Simulation summary

Compound & Symmetry & System & Theory & Average lattice thermal conductivity at 300 K (BTE, r2SCAN) with the atomic mass of one element changed [W/(m K)] & Maximum directional κ$_L$ at 300 K from the r2SCAN phonon Boltzmann transport equation with one element's mass modified [W/(m K)] & Lowest directional κ$_L$ at 300 K (r2SCAN, phonon BTE, mass of one element altered) [W/(m K)] & Ratio of κ$_{ph}$ along the most conductive direction to that along the least conductive at 300 K with one element assigned a different mass (Boltzmann transport, r²SCAN meta-GGA) & Direction-averaged κ$_L$ at 300 K without isotope scattering (r2SCAN phonon BTE, modified atomic mass for one element) [W/(m K)] & Mean phonon Γ/ω at 300 K (r2SCAN BTE, atomic mass of one species altered) [%] \\
\hline
Na3Si3N5 & P-1 & temperature: 300, mass of: Si, mass: 142.4 & Boltzmann equation in r2SCAN, with Si's mass set to 142.4 & 8.24 & 10.97 & 5.96 & 1.84 & 8.29 & 1.32 \\
TiGeO4 & Cmmm & temperature: 300, mass of: Ti, mass: 72.6 & Boltzmann equation in r2SCAN, with Ti's mass set to 72.6 & 18.99 & 27.74 & 13.85 & 2.00 & 19.31 & 2.25 \\
MgCaBaP$_2$ & No. 36 & temperature: 300, mass of: Ba, mass: 40.0 & Boltzmann equation in r2SCAN, with Ba's mass set to 40 & 3.48 & 4.60 & 2.65 & 1.73 & 3.51 & 1.39 \\
SnMgAsP & No. 24 & temperature: 300, mass of: As, mass: 31.0 & Boltzmann equation in r2SCAN+rVV10, with As's mass set to 31 & 15.76 & 16.94 & 14.78 & 1.15 & 16.52 & 0.85 \\
BiErO$_3$ & No. 62 & temperature: 300, mass of: Er, mass: 88.9 & Boltzmann equation in r2SCAN, with Er's mass set to 88.9 & 4.57 & 4.94 & 4.29 & 1.15 & 4.59 & 2.42 \\
SnIn$_2$ZnP$_4$ & No. 121 & temperature: 300, mass of: P, mass: 75.0 & Boltzmann equation in r2SCAN+rVV10, with P's mass set to 75 & 22.12 & 22.21 & 22.07 & 1.01 & 22.39 & 0.94 \\
zircon-type TaBO$_4$ & - & temperature: 300, mass of: B, mass: 92.9 & Boltzmann equation in r2SCAN, with B's mass set to 92.9 & 37.72 & 40.24 & 36.46 & 1.10 & 39.51 & 0.75 \\
Ga$_4$CdAs$_4$S & No. 160 & temperature: 300, mass of: Cd, mass: 65.4 & Boltzmann equation in r2SCAN, with Cd's mass set to 65.4 & 19.95 & 23.19 & 13.47 & 1.72 & 20.33 & 0.83 \\